Computed values

fluorinated (-111) face of monoclinic-phase HfO2 carrying 18.3 fluorine atoms per square nanometer, C atom (bonded to O and Mo; one of 6 alike) of intact adsorbed Mo(CO)6, adsorbate coverage of 0.76 per nm² / r²SCAN+rVV10 (remark: the surface is metastable, as it has a lower form; a bond of the surface opens) / interatomic distance between bonded C and O atoms 1.14 Å / interatomic distance between bonded C and Mo atoms 2.07 Å / vertical position with respect to the top non-H surface atom prior to adsorption 1.8 Å
amorphous InGaZnO4 (cooled at 270 K/ps), Zn atom (bonded to 3 O; 2.72 Å from the defect) at interstitial H (charge +1; as a hydroxyl; nearest metals Ga at 2.3 Å, Zn at 2.5 Å, Zn at 2.7 Å, In at 2.8 Å and In at 3.5 Å) / DFT (r2SCAN) (remark: not checked against measurements; a learned potential made the glass; includes a lasting rearrangement of the glass; without the cell's charged background, about 0.2 eV higher per unit of positive charge; with the core hole its sign may differ) / initial-state Zn 1s core-level binding energy shift relative to the Zn average in the defect-free film 0.43 eV / ΔE_B(Zn 1s, initial state) with respect to the same site in the defect-free cell 0.17 eV
Mo on Te's site beside a vacancy of Te in the same plane in free-standing monolayer 2H-MoTe2 / r²SCAN+rVV10 (remark: the same atoms are lower as another defect; not checked against measurements) / binding energy for neutral defects (energy cost of separating the pair) 0.52 eV
P21/c HfO2 with 6.25% of the cations replaced by Mg, charge-balanced by O vacancies at 3.12% site concentration, on a (111) polar-phase template at 0% epitaxial strain, in its own energetically favored orientation, one Hf30Mg2O62 quasirandom configuration / DFT (PBEsol) (remark: not checked against measurements; the monoclinic phase is strongly distorted) / calculated E_g (counting any defect levels) 3.91 eV
Al(C2H5)2(EtCp) adsorbed on Al-terminated RuAl(100) / rev-vdW-DF2 (remark: this method missed its lab check on binding energies) / harmonic Gibbs free energy of adsorption at 10 Pa and 200 °C -0.24 eV / harmonic Gibbs free energy of adsorption at 10 Pa and 300 °C 0.09 eV / harmonic Gibbs free energy of adsorption at 10 Pa and 400 °C 0.42 eV
bare Pnma-NiSi(010) (shortest cell edge along b), O atom (in C5MoO5; bonded to C; one of 5 alike) of reacted Mo(CO)6 (split into C5MoO5 (on Ni and Si) and CO (on Ni)), adsorbate coverage of 0.89 per nm² / RPBE ΔSCF on r²SCAN+rVV10 geometries (remark: its lab check passed, but had no case like this; the thin slab distorts; the surface is metastable, as it has a lower form; other products may be lower; a charge-transfer final state, so the main line may lie higher) / O 1s core-electron binding energy (CEBE) from E_F on a scale anchored to one measured line 532.71 eV
HCOOH adsorbed on Si0.5Ge0.5(100)-(2×1), with one H on each dimer atom, coverage 0.82 per nm², reacted: CH3O2 (with H from the surface, on Si) / HSE06-D3//r²SCAN+rVV10 (remark: not checked against measurements; one random arrangement of the alloy; other products may be lower) / ΔE_ads, reactive, from the gas phase (exothermic < 0) -1.10 eV
pair of neutral H and C atoms in vacuum, lowest electronic state found, unrestricted calculation / scalar-relativistic MP2 (remark: unlike r2SCAN's) / number of unpaired electrons (n_α − n_β) at r = 0.25 Å 1 / number of unpaired electrons (n_α − n_β) at r = 0.3 Å 1 / number of unpaired electrons (n_α − n_β) at r = 0.35 Å 1 / number of unpaired electrons (n_α − n_β) at r = 0.4 Å 1 / number of unpaired electrons (n_α − n_β) at r = 0.45 Å 1 / number of unpaired electrons (n_α − n_β) at r = 0.5 Å 1
gas-phase dissociative electron attachment e⁻ + GaHMeCl → GaHCl⁻ + CH3 / r²SCAN-D4//ωB97X-D3(BJ) (remark: not checked against measurements) / 0 K thermochemical threshold energy 1.10 eV
amorphous In-Ga-Zn oxide (In:Ga:Zn = 2:1:3), Zn atom (neighbours O at 1.91, 1.95, 2.05 and 2.22 Å; nearest metal Ga at 2.90 Å), defect-free, quenched sample 2 / LAK ΔSCF on r²SCAN geometries (remark: not checked against measurements; a learned potential made the glass) / Zn 2p chemical shift in binding energy, referenced to the average of all Zn sites in the defect-free film 0.90 eV
bare α-Al2O3(0001), Al atom (in C2H5Al; bonded to C, and to 3 O of the surface) of reacted AlEt3 (split into C2H5Al (on O) and 2 × C2H5 (on Al)), coverage 0.73 per nm² / r²SCAN+rVV10 (remark: other products may be lower) / interatomic distance between bonded Al and C atoms 1.94 Å / minimum adsorbate–substrate bond length d(Al–O) 1.81 Å / largest Al(adsorbate)–O(surface) bond distance 1.86 Å / vertical position with respect to the top non-H surface atom prior to adsorption 1.0 Å
gas-phase ion-pair formation e⁻ + SnH2(NMe3) → SnH(NMe3)⁺ + H⁻ + e⁻ / CCSD(T)//ωB97X-D3(BJ) (remark: not checked against measurements) / 0 K thermochemical threshold energy 7.89 eV
am-Ta4N, spin-unpolarized / DFT (r2SCAN) (remark: not checked against measurements; a learned potential made the glass; rough, from one cell) / bulk modulus 220 GPa
β-gallium oxide, F interstitial defect (F_i), q = -1, w/o free-carrier scattering, directional avg. / PBEsol (partly with r²SCAN force constants) + T-matrix and Boltzmann transport (remark: the same calculation in r2SCAN missed its lab check on dopants that give free carriers; the defect's scattering is probably a little low) / defect concentration for a 10% reduction in lattice thermal conductivity at 300 K 6.9e+19 cm⁻³
molybdenite (molybdenum disulfide) (P63/mmc), Mo-site Bi (BiMo) / r²SCAN+rVV10 / Bader charge of the Bi atom in charge state +1 1.31 e / Bader charge of the Bi atom in charge state 0 1.31 e / Bader charge of the Bi atom in charge state -2 1.25 e / Bader charge of the Bi atom in charge state -3 1.22 e
near-interface oxygen vacancy in a-Al2O3/a-In3GaZn2O8, 2.4 Å into the amorphous In3GaZn2O8 from interface 2, total charge 0, reaction: the O vacancy + H2 → 2 H on its cations / HISS (remark: one path at one site in one model; not checked against measurements) / barrier for the forward reaction 1.68 eV / reverse activation energy 1.49 eV / reaction energy 0.19 eV